Calculated properties

InAl₃P₃As [P3m1, trigonal] | MACE-MPA-0 (machine-learned potential) | c44: 31.12 GPa | ν (Hill average): 0.304 | Vickers hardness HV from an empirical formula: 5.571 GPa | polycrystalline P-wave velocity: 6.282 km s⁻¹ | speed of sound (shear waves, polycrystal): 3.337 km s⁻¹ | Debye temperature ΘD from the average sound velocity: 391.6 K
WRu3CoSi5 [P4mm] | PET-OMat-S (machine-learned potential) | c44: 83.25 GPa | ν (Hill average): 0.333 | polycrystalline P-wave velocity: 6.171 km s⁻¹ | speed of sound (shear waves, polycrystal): 3.091 km s⁻¹ | Debye temperature ΘD from the average sound velocity: 443.3 K
Zr₄TaC₅ [I4/m, tetragonal] | PET-OMAD-S (machine-learned potential) | c44: 122.2 GPa | ν (Hill average): 0.225 | polycrystalline P-wave velocity: 7.303 km s⁻¹ | speed of sound (shear waves, polycrystal): 4.350 km s⁻¹ | Debye temperature ΘD from the average sound velocity: 621.4 K
MnNi6Zn [P4/mmm] | SevenNet-l3i5 (machine-learned potential) | c44: 105.3 GPa | ν (Hill average): 0.285 | polycrystalline P-wave velocity: 5.143 km s⁻¹ | speed of sound (shear waves, polycrystal): 2.822 km s⁻¹ | Debye temperature ΘD from the average sound velocity: 419.1 K
BaMgTe₂ [P4/mmm, tetragonal] | GGA-PBEsol | c44: 10.76 GPa | ν (Hill average): 0.284 | polycrystalline P-wave velocity: 3.525 km s⁻¹ | speed of sound (shear waves, polycrystal): 1.936 km s⁻¹ | Debye temperature ΘD from the average sound velocity: 195.8 K
AlW₇ [P4/mmm, tetragonal] | PET-OMat-S (machine-learned potential) | c44: 119.8 GPa | ν (Hill average): 0.330 | polycrystalline P-wave velocity: 4.825 km s⁻¹ | speed of sound (shear waves, polycrystal): 2.432 km s⁻¹ | Debye temperature ΘD from the average sound velocity: 322.1 K
Sr3SnS4 [Pm-3m] | r²SCAN | c44: 23.11 GPa | ν (Hill average): 0.251 | polycrystalline P-wave velocity: 4.981 km s⁻¹ | speed of sound (shear waves, polycrystal): 2.871 km s⁻¹ | Debye temperature ΘD from the average sound velocity: 316.8 K
3R-copper scandium oxide | SevenNet-l3i5 (machine-learned potential) | c44: 17.36 GPa | ν (Hill average): 0.362 | polycrystalline P-wave velocity: 6.387 km s⁻¹ | speed of sound (shear waves, polycrystal): 2.972 km s⁻¹ | Debye temperature ΘD from the average sound velocity: 423.4 K
Hf₂MnAu₉ [P4/mmm, tetragonal] | PET-OMat-S (machine-learned potential) | c44: 13.21 GPa | ν (Hill average): 0.447 | polycrystalline P-wave velocity: 3.010 km s⁻¹ | speed of sound (shear waves, polycrystal): 0.933 km s⁻¹ | Debye temperature ΘD from the average sound velocity: 120.0 K
Fe₂Ru₄InGa [P4/mmm, tetragonal] | SevenNet-l3i5 (machine-learned potential) | c44: 65.81 GPa | ν (Hill average): 0.377 | polycrystalline P-wave velocity: 5.106 km s⁻¹ | speed of sound (shear waves, polycrystal): 2.271 km s⁻¹ | Debye temperature ΘD from the average sound velocity: 313.8 K
Sr₂RuS₄ [I4/mmm, tetragonal] | MACE-MPA-0 (machine-learned potential) | c44: 19.74 GPa | ν (Hill average): 0.391 | polycrystalline P-wave velocity: 4.580 km s⁻¹ | speed of sound (shear waves, polycrystal): 1.938 km s⁻¹ | Debye temperature ΘD from the average sound velocity: 227.2 K
Ti₃NbCu₂ [P4/mmm, tetragonal] | PET-MAD-S 1.6 (machine-learned potential) | c44: 68.22 GPa | ν (Hill average): 0.373
Cd2Hg2SSe3 [P3m1] | r²SCAN | c44: 11.90 GPa | ν (Hill average): 0.377 | polycrystalline P-wave velocity: 3.301 km s⁻¹ | speed of sound (shear waves, polycrystal): 1.469 km s⁻¹ | Debye temperature ΘD from the average sound velocity: 161.7 K
rock-salt ZnTe [Fm-3m] | r²SCAN | c44: 24.43 GPa | ν (Hill average): 0.309 | polycrystalline P-wave velocity: 3.780 km s⁻¹ | speed of sound (shear waves, polycrystal): 1.988 km s⁻¹ | Debye temperature ΘD from the average sound velocity: 231.3 K; vs experiment: ZnTe (F-43m): Poisson's ratio 0.3, longitudinal speed of sound 3.8 km/s (298 K), Debye temperature 223 K
Hg₃ZnS₂Te₂ [P3m1, trigonal] | Stillinger-Weber (force field) | c44: 18.50 GPa | ν (Hill average): 0.349 | polycrystalline P-wave velocity: 3.297 km s⁻¹ | speed of sound (shear waves, polycrystal): 1.587 km s⁻¹ | Debye temperature ΘD from the average sound velocity: 175.4 K
ScZrTaO₆ [P4₂nm, tetragonal] | MACE-MPA-0 (machine-learned potential) | c44: 86.31 GPa | ν (Hill average): 0.298 | polycrystalline P-wave velocity: 7.173 km s⁻¹ | speed of sound (shear waves, polycrystal): 3.846 km s⁻¹ | Debye temperature ΘD from the average sound velocity: 549.9 K
CsRb₃Gd₄S₈ [R3̄m, rhombohedral], constrained to the CsRb₃Gd₄Se₈ lattice | r²SCAN | c44: 14.10 GPa | largest local magnetic moment (spin contribution): 7.012 μ_B | ν (Hill average): 0.195 | polycrystalline P-wave velocity: 3.552 km s⁻¹ | speed of sound (shear waves, polycrystal): 2.186 km s⁻¹ | Debye temperature ΘD from the average sound velocity: 226.3 K
Mn₂Co₃Ge [P3̄m1, trigonal], at p = 6 GPa | MACE-MPA-0 (machine-learned potential) | c44: 87.52 GPa | ν (Hill average): 0.282 | polycrystalline P-wave velocity: 6.288 km s⁻¹ | speed of sound (shear waves, polycrystal): 3.463 km s⁻¹ | Debye temperature ΘD from the average sound velocity: 509.4 K
Mg2GeO4 [I-42d] | SevenNet-l3i5 (machine-learned potential) | c44: 60.23 GPa | ν (Hill average): 0.320
Ga₃Al₂P₄Bi [R3m, rhombohedral] | PET-MAD-S 1.6 (machine-learned potential) | c44: 35.42 GPa | ν (Hill average): 0.267 | polycrystalline P-wave velocity: 5.182 km s⁻¹ | speed of sound (shear waves, polycrystal): 2.924 km s⁻¹ | Debye temperature ΘD from the average sound velocity: 343.9 K
Ge₅Si₈C [R3m, rhombohedral] | SevenNet-0 (machine-learned potential) | c44: 36.03 GPa | ν (Hill average): 0.310 | Vickers hardness HV from an empirical formula: 4.987 GPa | polycrystalline P-wave velocity: 5.803 km s⁻¹ | speed of sound (shear waves, polycrystal): 3.044 km s⁻¹ | Debye temperature ΘD from the average sound velocity: 373.7 K
TaMoSi₂C₄ [P3m1, trigonal] | PET-OMat-S (machine-learned potential) | c44: 41.97 GPa | ν (Hill average): 0.333 | polycrystalline P-wave velocity: 6.736 km s⁻¹ | speed of sound (shear waves, polycrystal): 3.369 km s⁻¹ | Debye temperature ΘD from the average sound velocity: 491.3 K
Pd₃Si [Pm3̄m, cubic], constrained to the Ni₃Si lattice | r²SCAN | c44: 323.3 GPa | ν (Hill average): 0.366 | polycrystalline P-wave velocity: 8.830 km s⁻¹ | speed of sound (shear waves, polycrystal): 4.065 km s⁻¹ | Debye temperature ΘD from the average sound velocity: 624.8 K
Ti₂Fe₂Rh₂AlGa [P4̄m2, tetragonal] | MACE-MPA-0 (machine-learned potential) | c44: 105.6 GPa | ν (Hill average): 0.296 | polycrystalline P-wave velocity: 6.327 km s⁻¹ | speed of sound (shear waves, polycrystal): 3.404 km s⁻¹ | Debye temperature ΘD from the average sound velocity: 477.2 K
Mg2NaAlSe4 [I-42m], on the lattice of Mg2AgAlSe4 | MACE-MPA-0+D3(BJ) (machine-learned potential) | c44: 18.72 GPa | ν (Hill average): 0.404 | polycrystalline P-wave velocity: 4.398 km s⁻¹ | speed of sound (shear waves, polycrystal): 1.767 km s⁻¹ | Debye temperature ΘD from the average sound velocity: 203.5 K
CrFeB₄ [P6/mmm, hexagonal] | PET-OMat-S (machine-learned potential) | c44: 120.6 GPa | ν (Hill average): 0.264 | polycrystalline P-wave velocity: 8.781 km s⁻¹ | speed of sound (shear waves, polycrystal): 4.971 km s⁻¹ | Debye temperature ΘD from the average sound velocity: 843.4 K
HfNi₇ [P6̄m2, hexagonal] | r²SCAN (remark: doubtful) | c44: 56.32 GPa | ν (Hill average): 0.358 | polycrystalline P-wave velocity: 5.190 km s⁻¹ | speed of sound (shear waves, polycrystal): 2.440 km s⁻¹ | Debye temperature ΘD from the average sound velocity: 361.1 K
Co₄Pd₄Pt₅ [I4/m, tetragonal] | PET-OMat-S (machine-learned potential) | c44: 104.0 GPa | ν (Hill average): 0.314 | polycrystalline P-wave velocity: 4.379 km s⁻¹ | speed of sound (shear waves, polycrystal): 2.281 km s⁻¹ | Debye temperature ΘD from the average sound velocity: 313.5 K
Mg₂Y₃Ga [P3̄m1, trigonal] | SevenNet-l3i5 (machine-learned potential) | c44: 14.83 GPa | ν (Hill average): 0.335 | polycrystalline P-wave velocity: 4.143 km s⁻¹ | speed of sound (shear waves, polycrystal): 2.063 km s⁻¹ | Debye temperature ΘD from the average sound velocity: 234.2 K
HgSbP [R3m] | SevenNet-0 (machine-learned potential) (remark: doubtful: it relaxed to a cell whose proportions differ from the given one's by over 8%) | c44: 1.93 GPa | ν (Hill average): 0.350 | polycrystalline P-wave velocity: 1.927 km s⁻¹ | speed of sound (shear waves, polycrystal): 0.924 km s⁻¹ | Debye temperature ΘD from the average sound velocity: 100.7 K
Sc₂AsTe [P6₃/mmc, hexagonal] | MACE-MPA-0 (machine-learned potential) | c44: 60.16 GPa | ν (Hill average): 0.218 | polycrystalline P-wave velocity: 5.068 km s⁻¹ | speed of sound (shear waves, polycrystal): 3.042 km s⁻¹ | Debye temperature ΘD from the average sound velocity: 352.8 K
CoPt₃Ni₄ [P4/mmm, tetragonal] | EAM (force field) | c44: 90.17 GPa | ν (Hill average): 0.371 | polycrystalline P-wave velocity: 4.213 km s⁻¹ | speed of sound (shear waves, polycrystal): 1.905 km s⁻¹ | Debye temperature ΘD from the average sound velocity: 278.0 K